{"formula": "wurtzite AlN", "sg": "P63mc", "case": "-3% biaxial strain in the (11-20) plane", "xc": "SevenNet-l3i5+D3(BJ) (machine-learned potential)", "elastic strain energy [meV atom⁻¹]": 21.27, "mean in-plane stress (negative in compression) [GPa]": -10.64}
{"formula": "SnGe4SiN8", "sg": "Pm, #6", "case": "-2.4% [100] uniaxial strain", "xc": "MACE-MPA-0+D3(BJ) (machine-learned potential)", "elastic strain energy [meV atom⁻¹]": 2.927, "uniaxial stress σ (positive in tension) [GPa]": -3.096}
{"formula": "Ga2NP", "sg": "P3m1, #156", "case": "+3% equibiaxial strain in (0001), other strain components zero", "xc": "GGA-PBEsol", "elastic strain energy [meV atom⁻¹]": 20.36, "mean in-plane stress (negative in compression) [GPa]": 6.697}
{"formula": "sodium bismuth titanate (NaBiTi2O6)", "sg": "C2/m, #12", "case": "ε_biax = +2% in the (100) plane", "xc": "r²SCAN", "elastic strain energy [meV atom⁻¹]": 5.404, "mean in-plane stress (negative in compression) [GPa]": 2.988}
{"formula": "W3TaS8", "sg": "Cm, #8", "case": "+2% equibiaxial strain in (100), other strain components zero", "xc": "LDA", "elastic strain energy [meV atom⁻¹]": 12.72, "mean in-plane stress (negative in compression) [GPa]": 5.894}
{"formula": "ZrGeSi4N8", "sg": "R3m, #160", "case": "ε_biax = +1% in the (11-20) plane", "xc": "GGA-PBE", "elastic strain energy [meV atom⁻¹]": 2.683, "mean in-plane stress (negative in compression) [GPa]": 4.465}
{"formula": "Ca2VN3", "sg": "C2/c", "case": "+1.5% biaxial strain in the (001) plane", "xc": "GGA-PBEsol", "elastic strain energy [meV atom⁻¹]": 3.539, "mean in-plane stress (negative in compression) [GPa]": 2.701}
{"formula": "Zn5STe4", "sg": "R3m, #160", "case": "ε_biax = -1.2% in the (0001) plane", "xc": "PET-OMat-S (machine-learned potential)", "elastic strain energy [meV atom⁻¹]": 2.444, "mean in-plane stress (negative in compression) [GPa]": -1.210}
{"formula": "hexagonal barium titanate", "case": "sheared by +6.75% between the [0001] and [1-100] axes", "xc": "GGA-PBE", "elastic strain energy [meV atom⁻¹]": 11.25, "stress in shear [GPa]": 4.044}
{"formula": "Ge9Si", "sg": "I-4m2, #119", "case": "ε_biax = +1.2% in the (001) plane", "xc": "GGA-PBEsol", "elastic strain energy [meV atom⁻¹]": 2.343, "mean in-plane stress (negative in compression) [GPa]": 1.488}
{"formula": "CdCa3O4", "sg": "Cmmm, #65", "case": "-1% [100] uniaxial strain", "xc": "r²SCAN", "elastic strain energy [meV atom⁻¹]": 0.848, "uniaxial stress σ (positive in tension) [GPa]": -1.819}
{"formula": "hexagonal sodium antimonide", "case": "+1% [1-100] uniaxial strain", "xc": "vdW-DF-cx", "elastic strain energy [meV atom⁻¹]": 0.134, "uniaxial stress σ (positive in tension) [GPa]": 0.383}
{"formula": "cubic BaZrO3", "sg": "Pm-3m", "case": "-3% biaxial strain in the (001) plane", "xc": "AM05", "elastic strain energy [meV atom⁻¹]": 32.57, "mean in-plane stress (negative in compression) [GPa]": -12.87}
{"formula": "cubic Laves phase Cr2Nb", "case": "ε_biax = +2.4% in the (001) plane", "xc": "PET-OMAD-S (machine-learned potential)", "elastic strain energy [meV atom⁻¹]": 6.214, "mean in-plane stress (negative in compression) [GPa]": 3.503}
{"formula": "tantalum pentoxide (Ta2O5)", "sg": "Pmmn, #59", "case": "+2.25% [010] uniaxial strain", "xc": "PET-OMAD-S (machine-learned potential)", "remark": "doubtful", "elastic strain energy [meV atom⁻¹]": 5.248, "uniaxial stress σ (positive in tension) [GPa]": 5.436}
{"formula": "Zr3Ge3N8", "sg": "C2, #5", "case": "ε_biax = +0.5% in the (100) plane", "xc": "SevenNet-l3i5 (machine-learned potential)", "elastic strain energy [meV atom⁻¹]": 0.336, "mean in-plane stress (negative in compression) [GPa]": 0.827}
{"formula": "Co3Ni2Si10", "sg": "R-3m", "case": "-3% uniaxial strain along [1-100]", "xc": "GFN1-xTB (tight binding)", "elastic strain energy [meV atom⁻¹]": 4.361, "uniaxial stress σ (positive in tension) [GPa]": -3.269}
{"formula": "Zn3Mg2O5", "sg": "Cm, #8", "case": "+2.4% equibiaxial strain in (001), other strain components zero", "xc": "rigid-ion Morse (force field)", "elastic strain energy [meV atom⁻¹]": 12.01, "mean in-plane stress (negative in compression) [GPa]": 6.434}
{"formula": "Al3Mg", "sg": "Cmmm, #65", "case": "ε_biax = +1.5% in the (001) plane", "xc": "GGA-PBE", "remark": "doubtful", "elastic strain energy [meV atom⁻¹]": 2.484}
{"formula": "Cd2SSe", "sg": "P3m1, #156", "case": "+1.5% [0001] uniaxial strain", "xc": "PET-OMAD-S (machine-learned potential)", "elastic strain energy [meV atom⁻¹]": 1.097, "uniaxial stress σ (positive in tension) [GPa]": 0.915}
{"formula": "SnMg2Br6", "case": "2D form, strained -3% along both in-plane axes", "xc": "SevenNet-0 (machine-learned potential)", "elastic strain energy [meV atom⁻¹]": 8.955, "mean normal membrane stress (tension positive) [N/m]": -1.056}
{"formula": "NiPtRu2Ge4", "sg": "Pm, #6", "case": "+2% [100] uniaxial strain", "xc": "MACE-MPA-0 (machine-learned potential)", "elastic strain energy [meV atom⁻¹]": 2.033, "uniaxial stress σ (positive in tension) [GPa]": 2.144}
{"formula": "TaCu2KSe4", "sg": "Ama2, #40", "case": "+2% equibiaxial strain in (010), other strain components zero", "xc": "r²SCAN", "elastic strain energy [meV atom⁻¹]": 3.488, "mean in-plane stress (negative in compression) [GPa]": 1.139}
{"formula": "KNbO3", "sg": "P4mm", "case": "-0.75% uniaxial strain along [110]", "xc": "PET-OMAD-S (machine-learned potential)", "elastic strain energy [meV atom⁻¹]": 0.554, "uniaxial stress σ (positive in tension) [GPa]": -1.807}
{"formula": "Sn2Cs2Cl3Br3", "sg": "P-4m2, #115", "case": "+2.4% [100] uniaxial strain", "xc": "MACE-MPA-0+D3(BJ) (machine-learned potential)", "elastic strain energy [meV atom⁻¹]": 3.012, "uniaxial stress σ (positive in tension) [GPa]": 1.059}
{"formula": "Ni3Pt", "sg": "C2/m, #12", "case": "-0.5% [001] uniaxial strain", "xc": "MEAM (force field)", "elastic strain energy [meV atom⁻¹]": 0.231, "uniaxial stress σ (positive in tension) [GPa]": -1.243}
{"formula": "SnGeSi4O12", "sg": "C2, #5", "case": "-2.4% equibiaxial strain in (001), other strain components zero", "xc": "RPBE", "remark": "doubtful: it includes the strain energy of another functional's geometry", "elastic strain energy [meV atom⁻¹]": 8.743}
{"formula": "SnSi6Ge7", "sg": "R3m, #160", "case": "+2% [0001] uniaxial strain", "xc": "TPSS", "elastic strain energy [meV atom⁻¹]": 3.487, "uniaxial stress σ (positive in tension) [GPa]": 2.537}
{"formula": "TaNbO5", "sg": "P2/m", "case": "-1.5% biaxial strain in the (100) plane, other dimensions held", "xc": "GGA-PBEsol", "elastic strain energy [meV atom⁻¹]": 2.559, "mean in-plane stress (negative in compression) [GPa]": -1.255}
{"formula": "InAl3N4", "sg": "P3m1", "case": "-1.2% uniaxial strain along [0001]", "xc": "PET-OMat-S (machine-learned potential)", "elastic strain energy [meV atom⁻¹]": 1.688, "uniaxial stress σ (positive in tension) [GPa]": -3.593}
{"formula": "In3Ga2ScN6", "sg": "C2/m, #12", "case": "+1% [001] uniaxial strain", "xc": "MACE-MPA-0 (machine-learned potential)", "elastic strain energy [meV atom⁻¹]": 0.938, "uniaxial stress σ (positive in tension) [GPa]": 2.553}
{"formula": "Ti2GaAl", "sg": "Cmmm", "case": "-1.5% biaxial strain in the (100) plane", "xc": "PET-OMat-S (machine-learned potential)", "elastic strain energy [meV atom⁻¹]": 4.477, "mean in-plane stress (negative in compression) [GPa]": -3.000}